Computed values

compound & space group & method & remark & formation energy [eV per atom] & experimental value \\
\hline
AuSbTe & C2/c & r2SCAN & - & -0.13 & - \\
Lu$_6$IrTe$_2$ & P-62m, no. 189 & HSE06 & - & -0.91 & - \\
LaPd$_3$RhHg & R3m, no. 160 & PBEsol & - & -0.53 & - \\
Ca2Fe3RuSi2P2 & C2 & PET-OMat-S (machine-learned potential) & - & -0.70 & - \\
Ta$_4$IrRhNi$_{16}$ & P-1, no. 2 & PBEsol & - & -0.27 & - \\
Co$_4$NiCu & P3m1, no. 156 & r2SCAN & - & 0.01 & - \\
BaCo$_2$N$_2$ & I4/mcm, no. 140 & r2SCAN & - & -0.38 & - \\
HfTiAsP & P-6m2 & LAK & doubtful: it includes the strain energy of another functional's geometry & -1.15 & - \\
LaScNiP2 & P63mc & PBEsol & - & -1.41 & - \\
Ag$_4$Cu$_3$Pd$_3$ & Cmmm, no. 65 & SevenNet-0 (machine-learned potential) & - & -0.03 & - \\
La$_4$B$_2$O$_5$ & C2/m, no. 12 & PBEsol+D3(BJ) & doubtful: it includes the strain energy of another functional's geometry & -2.51 & - \\
Y5CS5 & C2/m & LDA & doubtful: it includes the strain energy of another functional's geometry & -1.96 & - \\
ScW & P4/nmm, no. 129 & SOGGA & doubtful: it includes the strain energy of another functional's geometry & 0.14 & - \\
hR24-WB3 & R-3m & PBEsol & - & -0.33 & - \\
ordered Ag$_2$Al$_{0.5}$Ga$_{0.5}$BS$_4$ & C2, no. 5 & PET-OMAD-S (machine-learned potential) & - & -0.47 & - \\
Ir8Te9S3 & P1 & PET-OMAD-S+D3(BJ) (machine-learned potential) & - & -0.15 & - \\
PbBi2O6 & P-31m & r2SCAN & - & -1.02 & - \\
PtAg$_2$ & P-3m1, no. 164 & PBEsol & - & -0.04 & - \\
Zr$_2$B & C2/m, no. 12 & rSCAN & doubtful: it includes the strain energy of another functional's geometry & -0.49 & - \\
In$_2$Ga$_4$Te$_3$S$_3$ & Cm, no. 8 & r2SCAN+D3(BJ) & - & -0.56 & - \\
Ni$_2$InSn$_3$ & P4$_2$/mcm, no. 132 & r2SCAN & - & -0.17 & - \\
NbFe$_4$B$_2$ & Cmmm, no. 65 & HSE06 & doubtful: it includes the strain energy of another functional's geometry & 0.58 & - \\
pyrite-type PbO$_2$ & Pa-3, no. 205 & HSE06 & doubtful: it includes the strain energy of another functional's geometry & -0.74 & PbO2 (plattnerite, P42/mnm): formation enthalpy = -0.9584 eV/atom (298.15 K) \\
BaPt$_4$Si$_4$ & I4/m, no. 87 & r2SCAN & - & -0.88 & - \\